{"compound": "intermetallic AgCu6In", "space_group": "P-6m2, No. 187", "method": "r²SCAN", "N(E) within ~0.2 eV of E_F [states/eV per atom]": 0.225}
{"compound": "intermetallic Ni2GaAl", "space_group": "P4/mmm, No. 123", "method": "GGA-PBEsol", "ΔH_f [eV/atom]": -0.6}
{"compound": "intermetallic WRh2Al", "space_group": "I4/mmm, No. 139", "system": "fixed TaRh2Al cell", "method": "HSE06", "N(E) within ~0.2 eV of E_F [states/eV per atom]": 0.773, "mean Fermi velocity ⟨v_F⟩ [10⁵ m/s]": 3.180}
{"compound": "barium palladium oxide Ba3PdO4", "space_group": "I4/mmm, No. 139", "method": "PBEsol+DMFT", "highest long-lived on-site d-electron moment in the paramagnetic (PM) phase [μB]": 0.000, "largest instantaneous d-shell magnetic moment [μB]": 0.854}